Simulation summary

[SevenNet-l3i5 (machine-learned potential)] TiCrN (titanium chromium nitride) (P4/nmm): ΔEf = -1.1 eV/atom
[DFT (r2SCAN)] Si2CSn (Ama2): ΔEf = 0.5 eV/atom
[BEEF-vdW] La-Y-Au-Sn compound La3YAu4Sn4 (C2/m): ΔEf = -0.8 eV/atom
[DFT-LDA] LiAlS2 (I-42d): ΔEf = -1.5 eV/atom
[rMS-RPBEl] ZrHf4Se5Te5 (P3m1) (remark: doubtful: it includes the strain energy of another functional's geometry): ΔEf = -1.1 eV/atom
[RPA@r2SCAN] Zr-Ru-Co-Ga compound ZrRuCoGa (F-43m): ΔEf = -0.5 eV/atom
[hybrid DFT (HSE06)] Sc-Fe-Ag compound Sc5FeAg4 (P4/mmm): ΔEf = -0.2 eV/atom
[DFT-LDA] Ca3IrO6 (calcium iridium oxide) (Fm-3m) (remark: doubtful: it includes the strain energy of another functional's geometry): ΔEf = -2.5 eV/atom
[rev-vdW-DF2] SbSe2 (P-3m1): ΔEf = -0.2 eV/atom
[r2SCAN-L] TeS2 (P63/mmc) (remark: doubtful: it includes the strain energy of another functional's geometry): ΔEf = 0.3 eV/atom
[DFT (r2SCAN)] WTa2SiC4 (P3m1): ΔEf = 0.1 eV/atom
[DFT-LDA] TlSiTe3 (C2/m) (remark: doubtful: it includes the strain energy of another functional's geometry): ΔEf = 0.0 eV/atom
[hybrid DFT (HSE06)] Nb-Mn-Ga compound NbMnGa (P63/mmc) (remark: doubtful: it includes the strain energy of another functional's geometry): ΔEf = -0.2 eV/atom
[DFT (PBEsol)] SnPbZnMgTe4 (P2/m): ΔEf = -0.4 eV/atom
[PBEsol+D3(BJ)] Ga2TeSe (P-6m2) (remark: doubtful: it includes the strain energy of another functional's geometry): ΔEf = -0.4 eV/atom
[MS-B86bl] C28H10F8S4 (P21/c) (remark: doubtful: it includes the strain energy of another functional's geometry): ΔEf = -0.2 eV/atom
[hybrid DFT (HSE06)] Hg4PbSSe4 (R3m) (remark: doubtful: it includes the strain energy of another functional's geometry): ΔEf = -0.2 eV/atom
[optB88-vdW] SiBi4Se7 (P-3m1): ΔEf = -0.3 eV/atom
[vdW-DF-cx] FeSc2Si2 (iron scandium silicide) (Immm) (remark: doubtful: it includes the strain energy of another functional's geometry): ΔEf = -0.8 eV/atom
[PET-OMat-S (machine-learned potential)] SrPb2Te3 (strontium lead telluride) (Immm): ΔEf = -0.9 eV/atom
[DFT (r2SCAN)] Co6HfTaTiSi6 (Fmm2): ΔEf = -0.6 eV/atom
[SCAN+rVV10] TaSn2PtS8 (tantalum tin platinum sulfide) (P2/m) (remark: doubtful: it includes the strain energy of another functional's geometry): ΔEf = -0.6 eV/atom
[TPSS] Au2Cs4PSb (Amm2): ΔEf = -0.5 eV/atom
[hybrid DFT (HSE06)] HfTi2PdNi3As4 (Pm): ΔEf = -0.9 eV/atom